DFT results

formula, space group, system, method, remark, result
wurtzite AlN, -, "Mg_Al center, in its lowest form at each charge", hybrid DFT (HSE06), not checked against measurements, "thermodynamic transition level ε(0/-1) relative to the valence band maximum at a hydrostatic volumetric strain of -1.5% 0.669 eV; thermodynamic transition level ε(0/-1) relative to the valence band maximum at a hydrostatic volumetric strain of +1.5% 0.684 eV; (0/-1) charge transition level above the VBM at -2% biaxial strain in the (001) plane 0.732 eV; (0/-1) charge transition level above the VBM at +2% biaxial strain in the (001) plane 0.600 eV; thermodynamic transition level ε(0/-1) relative to the valence band maximum, uniaxial stress along [100] giving -1% strain 0.692 eV; thermodynamic transition level ε(0/-1) relative to the valence band maximum, uniaxial stress along [100] giving +1% strain 0.662 eV"
4H-SiC, -, "Zn_Si center, in its lowest form at each charge", hybrid DFT (HSE06), not checked against measurements, "thermodynamic transition level ε(-1/-2) relative to the valence band maximum at a hydrostatic volumetric strain of -1.5% 1.330 eV; thermodynamic transition level ε(-1/-2) relative to the valence band maximum at a hydrostatic volumetric strain of +1.5% 1.315 eV; (-1/-2) charge transition level above the VBM at -2% biaxial strain in the (001) plane 1.334 eV; (-1/-2) charge transition level above the VBM at +2% biaxial strain in the (001) plane 1.174 eV; thermodynamic transition level (-1/-2) relative to the valence band maximum, uniaxial stress along [100] giving -1% strain, energetically preferred orientation 1.297 eV; thermodynamic transition level (-1/-2) relative to the valence band maximum, uniaxial stress along [100] giving +1% strain, energetically preferred orientation 1.307 eV"
α-Al2O3, R-3c, "C on Al's site next to interstitial O, in its lowest form at each charge", hybrid DFT (HSE06), not checked against measurements, "thermodynamic transition level ε(-1/-3) relative to the valence band maximum at a hydrostatic volumetric strain of -1.5% 5.539 eV; thermodynamic transition level ε(-1/-3) relative to the valence band maximum at a hydrostatic volumetric strain of +1.5% 5.349 eV; (-1/-3) charge transition level above the VBM at -2% biaxial strain in the (001) plane 5.361 eV; (-1/-3) charge transition level above the VBM at +2% biaxial strain in the (001) plane 5.245 eV; thermodynamic transition level (-1/-3) relative to the valence band maximum, uniaxial stress along [100] giving -1% strain, energetically preferred orientation 5.427 eV; thermodynamic transition level (-1/-3) relative to the valence band maximum, uniaxial stress along [100] giving +1% strain, energetically preferred orientation 5.409 eV"
wurtzite GaN, No. 186, "Au_Ga center, in its lowest form at each charge", hybrid DFT (HSE06), a doubtful electronic state; not checked against measurements, "thermodynamic transition level ε(0/-1) relative to the valence band maximum at a hydrostatic volumetric strain of -1.5% 1.588 eV; thermodynamic transition level ε(0/-1) relative to the valence band maximum at a hydrostatic volumetric strain of +1.5% 1.555 eV; (0/-1) charge transition level above the VBM at +2% biaxial strain in the (001) plane 1.425 eV; thermodynamic transition level (0/-1) relative to the valence band maximum, uniaxial stress along [100] giving -1% strain, energetically preferred orientation 1.563 eV; thermodynamic transition level (0/-1) relative to the valence band maximum, uniaxial stress along [100] giving +1% strain, energetically preferred orientation 1.568 eV"
C, Fd-3m, "Cu on C's site, in its lowest form at each charge", hybrid DFT (HSE06), -, "thermodynamic transition level ε(-1/-2) relative to the valence band maximum at a hydrostatic volumetric strain of -1.5% 4.060 eV; thermodynamic transition level ε(-1/-2) relative to the valence band maximum at a hydrostatic volumetric strain of +1.5% 4.015 eV; thermodynamic transition level -1/-2 above the valence band edge for -2% biaxial strain on (001), in the most stable defect orientation 4.054 eV; thermodynamic transition level -1/-2 above the valence band edge for +2% biaxial strain on (001), in the most stable defect orientation 3.640 eV; thermodynamic transition level (-1/-2) relative to the valence band maximum, uniaxial stress along [110] giving -1% strain, energetically preferred orientation 3.970 eV; thermodynamic transition level (-1/-2) relative to the valence band maximum, uniaxial stress along [110] giving +1% strain, energetically preferred orientation 4.012 eV"
alpha-quartz SiO2, -, "K_i center, in its lowest form at each charge", hybrid DFT (HSE06), a doubtful state; depends on the cell's size; not checked against measurements, "thermodynamic transition level ε(+1/-1) relative to the valence band maximum at a hydrostatic volumetric strain of -1.5% 6.536 eV; thermodynamic transition level ε(+1/-1) relative to the valence band maximum at a hydrostatic volumetric strain of +1.5% 6.445 eV; (+1/-1) charge transition level above the VBM at -2% biaxial strain in the (001) plane 6.612 eV; thermodynamic transition level (+1/-1) relative to the valence band maximum, uniaxial stress along [100] giving -1% strain, energetically preferred orientation 6.510 eV; thermodynamic transition level (+1/-1) relative to the valence band maximum, uniaxial stress along [100] giving +1% strain, energetically preferred orientation 6.430 eV"
ferroelectric orthorhombic HfO2, -, "H_i-F_O complex, in its lowest form at each charge", hybrid DFT (HSE06), the pair may not be bound; not checked against measurements, "thermodynamic transition level ε(+2/0) relative to the valence band maximum at a hydrostatic volumetric strain of -1.5% 3.819 eV; thermodynamic transition level ε(+2/0) relative to the valence band maximum at a hydrostatic volumetric strain of +1.5% 3.826 eV; (+2/0) charge transition level above the VBM at +2% biaxial strain in the (001) plane 3.860 eV; thermodynamic transition level ε(+2/0) relative to the valence band maximum, uniaxial stress along [100] giving -1% strain 3.784 eV; thermodynamic transition level ε(+2/0) relative to the valence band maximum, uniaxial stress along [100] giving +1% strain 3.853 eV"
zinc-blende GaAs, No. 216, "Cu_Ga center, in its lowest form at each charge", hybrid DFT (HSE06), -, "thermodynamic transition level ε(-1/-2) relative to the valence band maximum at a hydrostatic volumetric strain of -1.5% 0.510 eV; thermodynamic transition level ε(-1/-2) relative to the valence band maximum at a hydrostatic volumetric strain of +1.5% 0.491 eV; thermodynamic transition level -1/-2 above the valence band edge for -2% biaxial strain on (001), in the most stable defect orientation 0.498 eV; thermodynamic transition level -1/-2 above the valence band edge for +2% biaxial strain on (001), in the most stable defect orientation 0.456 eV; thermodynamic transition level (-1/-2) relative to the valence band maximum, uniaxial stress along [110] giving -1% strain, energetically preferred orientation 0.491 eV; thermodynamic transition level (-1/-2) relative to the valence band maximum, uniaxial stress along [110] giving +1% strain, energetically preferred orientation 0.491 eV"
InGaZnO4, No. 10, "V_O-V_Ga complex, with its cations ordered, in its lowest form at each charge", hybrid DFT (HSE06), the supercell may bias an open shell's anisotropy; not checked against measurements, "thermodynamic transition level ε(0/-1) relative to the valence band maximum at a hydrostatic volumetric strain of -1.5% 1.135 eV; thermodynamic transition level ε(0/-1) relative to the valence band maximum at a hydrostatic volumetric strain of +1.5% 1.157 eV; (0/-1) charge transition level above the VBM at -2% biaxial strain in the (001) plane 1.277 eV; (0/-1) charge transition level above the VBM at +2% biaxial strain in the (001) plane 0.988 eV; thermodynamic transition level ε(0/-1) relative to the valence band maximum, uniaxial stress along [100] giving -1% strain 1.168 eV; thermodynamic transition level ε(0/-1) relative to the valence band maximum, uniaxial stress along [100] giving +1% strain 1.124 eV"
monoclinic Ga2O3, -, "Pt_Ga center, in its lowest form at each charge", hybrid DFT (HSE06), the supercell may bias an open shell's anisotropy; not checked against measurements, "thermodynamic transition level ε(0/-1) relative to the valence band maximum at a hydrostatic volumetric strain of -1.5% 4.138 eV; thermodynamic transition level ε(0/-1) relative to the valence band maximum at a hydrostatic volumetric strain of +1.5% 4.030 eV; (0/-1) charge transition level above the VBM at -2% biaxial strain in the (001) plane 4.165 eV; (0/-1) charge transition level above the VBM at +2% biaxial strain in the (001) plane 3.856 eV; thermodynamic transition level ε(0/-1) relative to the valence band maximum, uniaxial stress along [100] giving -1% strain 4.077 eV; thermodynamic transition level ε(0/-1) relative to the valence band maximum, uniaxial stress along [100] giving +1% strain 4.087 eV"
MgO, No. 225, "Hg_Mg center, in its lowest form at each charge", hybrid DFT (HSE06), the supercell may bias an open shell's anisotropy; not checked against measurements, "thermodynamic transition level ε(+1/0) relative to the valence band maximum at a hydrostatic volumetric strain of -1.5% 1.025 eV; thermodynamic transition level ε(+1/0) relative to the valence band maximum at a hydrostatic volumetric strain of +1.5% 0.983 eV; thermodynamic transition level +1/0 above the valence band edge for -2% biaxial strain on (001), in the most stable defect orientation 1.141 eV; thermodynamic transition level +1/0 above the valence band edge for +2% biaxial strain on (001), in the most stable defect orientation 1.009 eV; thermodynamic transition level (+1/0) relative to the valence band maximum, uniaxial stress along [110] giving -1% strain, energetically preferred orientation 1.015 eV; thermodynamic transition level (+1/0) relative to the valence band maximum, uniaxial stress along [110] giving +1% strain, energetically preferred orientation 0.967 eV"
cubic BAs, No. 216, "H_i-C_As complex, in its lowest form at each charge", hybrid DFT (HSE06), not checked against measurements, "thermodynamic transition level ε(0/-1) relative to the valence band maximum at a hydrostatic volumetric strain of -1.5% 1.211 eV; thermodynamic transition level ε(0/-1) relative to the valence band maximum at a hydrostatic volumetric strain of +1.5% 1.173 eV; thermodynamic transition level 0/-1 above the valence band edge for -2% biaxial strain on (001), in the most stable defect orientation 1.110 eV; thermodynamic transition level 0/-1 above the valence band edge for +2% biaxial strain on (001), in the most stable defect orientation 0.949 eV; thermodynamic transition level (0/-1) relative to the valence band maximum, uniaxial stress along [110] giving -1% strain, energetically preferred orientation 1.100 eV; thermodynamic transition level (0/-1) relative to the valence band maximum, uniaxial stress along [110] giving +1% strain, energetically preferred orientation 1.102 eV"
diamond cubic Si, -, "Se_Si center, in its lowest form at each charge", hybrid DFT (HSE06), -, "thermodynamic transition level ε(+1/0) relative to the valence band maximum at a hydrostatic volumetric strain of -1.5% 0.873 eV; thermodynamic transition level ε(+1/0) relative to the valence band maximum at a hydrostatic volumetric strain of +1.5% 0.896 eV; (+1/0) charge transition level above the VBM at -2% biaxial strain in the (001) plane 0.743 eV; (+1/0) charge transition level above the VBM at +2% biaxial strain in the (001) plane 0.706 eV; thermodynamic transition level ε(+1/0) relative to the valence band maximum, uniaxial stress along [110] giving -1% strain 0.802 eV; thermodynamic transition level ε(+1/0) relative to the valence band maximum, uniaxial stress along [110] giving +1% strain 0.844 eV"
HfSiO4, No. 141, "Bi_Hf center, in its lowest form at each charge", hybrid DFT (HSE06), the supercell may bias an open shell's anisotropy; not checked against measurements, "thermodynamic transition level ε(+1/0) relative to the valence band maximum at a hydrostatic volumetric strain of -1.5% 2.007 eV; thermodynamic transition level ε(+1/0) relative to the valence band maximum at a hydrostatic volumetric strain of +1.5% 1.728 eV; (+1/0) charge transition level above the VBM at -2% biaxial strain in the (001) plane 2.158 eV; (+1/0) charge transition level above the VBM at +2% biaxial strain in the (001) plane 1.599 eV; thermodynamic transition level ε(+1/0) relative to the valence band maximum, uniaxial stress along [100] giving -1% strain 1.932 eV; thermodynamic transition level ε(+1/0) relative to the valence band maximum, uniaxial stress along [100] giving +1% strain 1.801 eV"
wurtzite BeO, P63mc, "vacancy of Be, in its lowest form at each charge", hybrid DFT (HSE06), not checked against measurements, "thermodynamic transition level ε(-1/-2) relative to the valence band maximum at a hydrostatic volumetric strain of -1.5% 2.449 eV; thermodynamic transition level ε(-1/-2) relative to the valence band maximum at a hydrostatic volumetric strain of +1.5% 2.368 eV; (-1/-2) charge transition level above the VBM at -2% biaxial strain in the (001) plane 2.380 eV; (-1/-2) charge transition level above the VBM at +2% biaxial strain in the (001) plane 2.310 eV; thermodynamic transition level (-1/-2) relative to the valence band maximum, uniaxial stress along [100] giving -1% strain, energetically preferred orientation 2.409 eV; thermodynamic transition level (-1/-2) relative to the valence band maximum, uniaxial stress along [100] giving +1% strain, energetically preferred orientation 2.388 eV"
beta-Si3N4, P63/m, "Sb on Si's site, in its lowest form at each charge", hybrid DFT (HSE06), not checked against measurements, "thermodynamic transition level ε(+1/-1) relative to the valence band maximum at a hydrostatic volumetric strain of -1.5% 2.882 eV; thermodynamic transition level ε(+1/-1) relative to the valence band maximum at a hydrostatic volumetric strain of +1.5% 2.901 eV; (+1/-1) charge transition level above the VBM at -2% biaxial strain in the (001) plane 2.963 eV; (+1/-1) charge transition level above the VBM at +2% biaxial strain in the (001) plane 2.776 eV; thermodynamic transition level (+1/-1) relative to the valence band maximum, uniaxial stress along [100] giving -1% strain, energetically preferred orientation 2.851 eV; thermodynamic transition level (+1/-1) relative to the valence band maximum, uniaxial stress along [100] giving +1% strain, energetically preferred orientation 2.821 eV"
bixbyite In2O3, Ia-3, "Al on In's site next to N on O's site, in its lowest form at each charge", hybrid DFT (HSE06), the supercell may bias an open shell's anisotropy; its two charges lie on unlike sites or axes; not checked against measurements, "thermodynamic transition level ε(+1/0) relative to the valence band maximum at a hydrostatic volumetric strain of -1.5% 1.965 eV; thermodynamic transition level +1/0 above the valence band edge for -2% biaxial strain on (001), in the most stable defect orientation 2.022 eV; thermodynamic transition level (+1/0) relative to the valence band maximum, uniaxial stress along [110] giving -1% strain, energetically preferred orientation 2.015 eV; thermodynamic transition level (+1/0) relative to the valence band maximum, uniaxial stress along [110] giving +1% strain, energetically preferred orientation 2.004 eV"
hexagonal La2O3, -, "Mn_La center, in its lowest form at each charge", hybrid DFT (HSE06), the supercell may bias an open shell's anisotropy; not checked against measurements, "thermodynamic transition level ε(+2/0) relative to the valence band maximum at a hydrostatic volumetric strain of -1.5% 1.404 eV; thermodynamic transition level ε(+2/0) relative to the valence band maximum at a hydrostatic volumetric strain of +1.5% 1.510 eV; (+2/0) charge transition level above the VBM at -2% biaxial strain in the (001) plane 1.584 eV; (+2/0) charge transition level above the VBM at +2% biaxial strain in the (001) plane 1.250 eV; thermodynamic transition level (+2/0) relative to the valence band maximum, uniaxial stress along [100] giving -1% strain, energetically preferred orientation 1.426 eV; thermodynamic transition level (+2/0) relative to the valence band maximum, uniaxial stress along [100] giving +1% strain, energetically preferred orientation 1.408 eV"
monoclinic ZrO2, P21/c, "N on O's site, in its lowest form at each charge", hybrid DFT (HSE06), the supercell may bias an open shell's anisotropy; not checked against measurements, "thermodynamic transition level ε(+4/+2) relative to the valence band maximum at a hydrostatic volumetric strain of -1.5% 1.460 eV; thermodynamic transition level ε(+4/+2) relative to the valence band maximum at a hydrostatic volumetric strain of +1.5% 1.573 eV; (+4/+2) charge transition level above the VBM at -2% biaxial strain in the (001) plane 1.618 eV; (+4/+2) charge transition level above the VBM at +2% biaxial strain in the (001) plane 1.521 eV; thermodynamic transition level ε(+4/+2) relative to the valence band maximum, uniaxial stress along [100] giving -1% strain 1.509 eV; thermodynamic transition level ε(+4/+2) relative to the valence band maximum, uniaxial stress along [100] giving +1% strain 1.517 eV"
Si2N2O, No. 36, "H_i-V_O complex, in its lowest form at each charge", hybrid DFT (HSE06), the supercell may bias an open shell's anisotropy; not checked against measurements, "thermodynamic transition level ε(-1/-2) relative to the valence band maximum at a hydrostatic volumetric strain of -1.5% 6.495 eV; thermodynamic transition level ε(-1/-2) relative to the valence band maximum at a hydrostatic volumetric strain of +1.5% 6.361 eV; (-1/-2) charge transition level above the VBM at -2% biaxial strain in the (001) plane 6.633 eV; (-1/-2) charge transition level above the VBM at +2% biaxial strain in the (001) plane 6.177 eV; thermodynamic transition level ε(-1/-2) relative to the valence band maximum, uniaxial stress along [100] giving -1% strain 6.487 eV; thermodynamic transition level ε(-1/-2) relative to the valence band maximum, uniaxial stress along [100] giving +1% strain 6.357 eV"
rutile SnO2, No. 136, "Ga_Sn center, in its lowest form at each charge", hybrid DFT (HSE06), the supercell may bias an open shell's anisotropy; not checked against measurements, "thermodynamic transition level ε(+1/0) relative to the valence band maximum at a hydrostatic volumetric strain of -1.5% 0.338 eV; thermodynamic transition level ε(+1/0) relative to the valence band maximum at a hydrostatic volumetric strain of +1.5% 0.394 eV; (+1/0) charge transition level above the VBM at -2% biaxial strain in the (001) plane 0.338 eV; (+1/0) charge transition level above the VBM at +2% biaxial strain in the (001) plane 0.402 eV; thermodynamic transition level ε(+1/0) relative to the valence band maximum, uniaxial stress along [100] giving -1% strain 0.367 eV; thermodynamic transition level ε(+1/0) relative to the valence band maximum, uniaxial stress along [100] giving +1% strain 0.371 eV"
HfZrO4, Pc, "Mn on Hf's site, an ordered alloy, in its lowest form at each charge", hybrid DFT (HSE06), the supercell may bias an open shell's anisotropy; not checked against measurements, "thermodynamic transition level ε(-1/-2) relative to the valence band maximum at a hydrostatic volumetric strain of -1.5% 2.877 eV; thermodynamic transition level ε(-1/-2) relative to the valence band maximum at a hydrostatic volumetric strain of +1.5% 2.616 eV; (-1/-2) charge transition level above the VBM at -2% biaxial strain in the (001) plane 3.029 eV; (-1/-2) charge transition level above the VBM at +2% biaxial strain in the (001) plane 2.494 eV; thermodynamic transition level ε(-1/-2) relative to the valence band maximum, uniaxial stress along [100] giving -1% strain 2.744 eV; thermodynamic transition level ε(-1/-2) relative to the valence band maximum, uniaxial stress along [100] giving +1% strain 2.739 eV"
BN, F-43m, "C on N's site next to a vacancy of B, in its lowest form at each charge", hybrid DFT (HSE06), not checked against measurements, "thermodynamic transition level ε(0/-1) relative to the valence band maximum at a hydrostatic volumetric strain of -1.5% 2.094 eV; thermodynamic transition level ε(0/-1) relative to the valence band maximum at a hydrostatic volumetric strain of +1.5% 2.084 eV; thermodynamic transition level 0/-1 above the valence band edge for +2% biaxial strain on (001), in the most stable defect orientation 1.810 eV; thermodynamic transition level (0/-1) relative to the valence band maximum, uniaxial stress along [110] giving -1% strain, energetically preferred orientation 2.014 eV; thermodynamic transition level (0/-1) relative to the valence band maximum, uniaxial stress along [110] giving +1% strain, energetically preferred orientation 1.982 eV"